DFT results

Calculations on SbAl₄PAs₄ (Imm2) (at 6 gigapascals) with HSE06 yield a density of states within about 0.2 eV of the Fermi level of 0.169 states/eV per atom.

With rVV10, we obtain for CoSn2 (I4/mcm) (-1.5% uniaxial strain along [001]) a density of states within about 0.2 eV of the Fermi level of 0.483 states/eV per atom.